Calculated properties

W(110) (clean surface), ZrCl4 adsorbed on a full inhibitor layer of butanethiol (bound by BuSH → C4H9S* + ½ H2; 6.1 per nm²), less one molecule per cell,, 1.48 nm² periodic slab, gas held at 10 Pa by transition-state theory on r2SCAN+rVV10 (remark: not checked against measurements; it binds more strongly between the inhibitors; rates may be too high at low temperature; the reference layer relaxed to a lower form; with estimated vibrations) => log10 θeq of the intact molecule at 250 °C, neglecting reactions -8.3
amorphous HfO2 with 6.7×10¹⁴ OH/cm², tris(methylcyclopentadienyl)yttrium adsorbed on a full inhibitor layer of butanethiol (bound by BuSH + OH* → C4H9S* + H2O; 3.3 per nm²), less one molecule per cell,, simulation cell cross-section 1.19 nm² by transition-state theory on optB88-vdW//r2SCAN+rVV10 (remark: not checked against measurements; one patch of a glass that a learned potential made; with estimated vibrations) => activation energy of non-dissociative desorption at 250 °C (Arrhenius) 1.65 eV, log10 of the rate constant for non-dissociative desorption in s⁻¹ at 150 °C 0.2, log10 of the rate constant for non-dissociative desorption in s⁻¹ at 250 °C 3.9, log10 of the rate constant for non-dissociative desorption in s⁻¹ at 350 °C 6.5
Cu(111) (clean surface), tetrakis(dimethylamido)hafnium adsorbed on a full inhibitor layer of butyltrihydroxysilane (bound by Si(nBu)(OH)3 → SiC4H11O3* + ½ H2; 5.4 per nm²), less one molecule per cell,, 1.48 nm² periodic slab, gas held at 10 Pa by transition-state theory on rev-vdW-DF2//r2SCAN+rVV10 (remark: not checked against measurements; the reference layer relaxed to a lower form; with estimated vibrations) => log10 θeq of the intact molecule at 250 °C, neglecting reactions -11.3
amorphous SiO2 with 4.1×10¹⁴ OH/cm², reaction O-H* + AlH3(NMe3) → O-AlH2(NMe3)* + H2 (AlH3(NMe3) = trihydrido(trimethylamine)aluminium) at a full inhibitor layer of (dimethylamino)trimethylsilane (bound by SiMe3(NMe2) + H* → SiC3H9* + C2H7N; 2.8 per nm²), less one molecule per cell,, 1.45 nm² periodic slab, gas held at 10 Pa by transition-state theory on rev-vdW-DF2//r2SCAN+rVV10 (remark: not checked against measurements; one patch of a glass that a learned potential made; the slab has a lower form; with estimated vibrations) => log10 of the site-normalised net rate (s⁻¹) at 150 °C, parallel reactions not considered -4.2, log10 of the site-normalised net rate (s⁻¹) at 250 °C, parallel reactions not considered -3.6, log10 of the site-normalised net rate (s⁻¹) at 350 °C, parallel reactions not considered -3.1
Ru(0001) (clean surface), reaction Ru(tmm)(CO)3 → C7H5O3Ru* + H* (by C-H scission; Ru(tmm)(CO)3 = tricarbonyl(trimethylenemethane)ruthenium) at a full inhibitor layer of 1-octanethiol (bound by OctSH → C8H17S* + ½ H2; 5.7 per nm²), 1.57 nm² periodic slab, gas held at 10 Pa by transition-state theory on optB88-vdW//r2SCAN+rVV10 (remark: not checked against measurements; from a constrained structure, not a true saddle; the final products' energy is unknown; the inhibitors move aside, over an unknown barrier; with estimated vibrations) => log10 of the site-normalised net rate (s⁻¹) at 150 °C, parallel reactions not considered -63.6, log10 of the site-normalised net rate (s⁻¹) at 250 °C, parallel reactions not considered -51.7, log10 of the site-normalised net rate (s⁻¹) at 350 °C, parallel reactions not considered -43.5
clean TiN(100) surface, reaction [C6H6N]* + ZrCp(NMe2)3 → NMe2* + [C6H6N]Zr(C5H5)(NMe2)2 (ZrCp(NMe2)3 = (cyclopentadienyl)tris(dimethylamido)zirconium) at a full inhibitor layer of aniline (bound by aniline → C6H6N* + ½ H2; 4.5 per nm²), simulation cell cross-section 1.78 nm² by optB88-vdW//r2SCAN+rVV10 (remark: not checked against measurements; from a constrained structure, not a true saddle; its electronic state is in doubt) => Ea from the adsorbed state 5.76 eV